interstitial La in amorphous W64B20N16, initially placed in the largest voids and relaxed, averaged over sites
functional: RPBE on r²SCAN geometries
remark: the same calculation in r2SCAN missed its lab check; a learned potential made the glass; some hops don't start from their lowest state; single hops understate the barrier to diffusion
minimum single-hop barrier: 1.97 eV
saddle-point solution energy of the lowest-barrier hop vs. bulk La: 3.17 eV

interstitial Sb in amorphous Ti35Al15N50, initially placed in the largest voids and relaxed, averaged over sites
functional: PBEsol on r²SCAN geometries
remark: the same calculation in r2SCAN missed its lab check; a learned potential made the glass; other atoms move most in some hops; single hops understate the barrier to diffusion
minimum single-hop barrier: 2.23 eV
saddle-point solution energy of the lowest-barrier hop vs. bulk Sb: 3.74 eV

interstitial W in amorphous W36Si14N50, initially placed in the largest voids and relaxed, averaged over sites
functional: r2SCAN
remark: this method missed its lab check; a learned potential made the glass; other atoms move most in some hops; single hops understate the barrier to diffusion
minimum single-hop barrier: 1.89 eV

interstitial Sn in amorphous Ni50Zr50, initially placed in the largest voids and relaxed, averaged over sites
functional: PBEsol on r²SCAN geometries
remark: the same calculation in r2SCAN missed its lab check; a learned potential made the glass; some hops end in hardly any well; single hops understate the barrier to diffusion
minimum single-hop barrier: 1.06 eV

interstitial P in amorphous Ni50Zr50, initially placed in the largest voids and relaxed, averaged over sites
functional: RPBE on r²SCAN geometries
remark: the same calculation in r2SCAN missed its lab check; a learned potential made the glass; single hops understate the barrier to diffusion
minimum single-hop barrier: 0.83 eV

interstitial Zn in amorphous Cu50Zr50, initially placed in the largest voids and relaxed, averaged over sites
functional: r2SCAN
remark: this method missed its lab check; a learned potential made the glass; other atoms move most in some hops; single hops understate the barrier to diffusion
minimum single-hop barrier: 0.73 eV

interstitial Re in amorphous Ru50Ti50, initially placed in the largest voids and relaxed, averaged over sites
functional: PBEsol on r²SCAN geometries
remark: the same calculation in r2SCAN missed its lab check; a learned potential made the glass; other atoms move most in some hops; single hops understate the barrier to diffusion
minimum single-hop barrier: 1.09 eV

interstitial Ti in amorphous Ru50Zr50, initially placed in the largest voids and relaxed, averaged over sites
functional: RPBE on r²SCAN geometries
remark: the same calculation in r2SCAN missed its lab check; a learned potential made the glass; some hops end in hardly any well; single hops understate the barrier to diffusion
minimum single-hop barrier: 1.11 eV

an extra Bi atom in amorphous Ta50N32O18, relaxed from the largest voids, mean over sites
functional: PBEsol on r²SCAN geometries
remark: the same calculation in r2SCAN missed its lab check; a learned potential made the glass; single hops understate the barrier to diffusion
minimum single-hop barrier: 2.28 eV
saddle-point solution energy of the lowest-barrier hop vs. bulk Bi: 3.90 eV

interstitial V in amorphous Ru50Zr50, initially placed in the largest voids and relaxed, averaged over sites
functional: PBEsol on r²SCAN geometries
remark: the same calculation in r2SCAN missed its lab check; a learned potential made the glass; some hops end in hardly any well; single hops understate the barrier to diffusion
minimum single-hop barrier: 1.21 eV

interstitial Na in amorphous Ti47N33O20, initially placed in the largest voids and relaxed, averaged over sites
functional: r2SCAN
remark: this method missed its lab check; a learned potential made the glass; other atoms move most in some hops; single hops understate the barrier to diffusion
minimum single-hop barrier: 1.15 eV
saddle-point solution energy of the lowest-barrier hop vs. bulk Na: 1.61 eV

interstitial P in amorphous Zr41Si11N48, initially placed in the largest voids and relaxed, averaged over sites
functional: RPBE on r²SCAN geometries
remark: the same calculation in r2SCAN missed its lab check; a learned potential made the glass; single hops understate the barrier to diffusion
minimum single-hop barrier: 0.87 eV
saddle-point solution energy of the lowest-barrier hop vs. bulk P: 0.78 eV

interstitial Sb in amorphous W50Si20N30, initially placed in the largest voids and relaxed, averaged over sites
functional: r2SCAN
remark: this method missed its lab check; a learned potential made the glass; a lower path may be missing; other atoms move most in some hops; single hops understate the barrier to diffusion
minimum single-hop barrier: 1.63 eV

an extra B atom in amorphous Mo2C, relaxed from the largest voids, mean over sites
functional: r2SCAN
remark: this method missed its lab check; a learned potential made the glass; single hops understate the barrier to diffusion
minimum single-hop barrier: 0.80 eV
saddle-point solution energy of the lowest-barrier hop vs. bulk B: 0.71 eV

interstitial Si in amorphous Zr41Si11N48, initially placed in the largest voids and relaxed, averaged over sites
functional: RPBE on r²SCAN geometries
remark: the same calculation in r2SCAN missed its lab check; a learned potential made the glass; the glass settled further at some sites; a lower path may be missing; single hops understate the barrier to diffusion
minimum single-hop barrier: 0.73 eV
saddle-point solution energy of the lowest-barrier hop vs. bulk Si: 1.25 eV

interstitial Zr in amorphous Ni50Zr50, initially placed in the largest voids and relaxed, averaged over sites
functional: r2SCAN
remark: this method missed its lab check; a learned potential made the glass; single hops understate the barrier to diffusion
minimum single-hop barrier: 1.18 eV